First-principles data

With LAK on r²SCAN geometries, we obtain for an O atom (bonded to 2 In and 2 Zn at 2.07 to 2.17 Å) in low-density non-crystalline InGaZnO$_{4}$ (mass density 5.53 g/cm³) (defect-free, quenched sample 5) (remark: such values missed their lab check; a learned potential made the glass) a ¹⁷O C_Q of 4.12 MHz.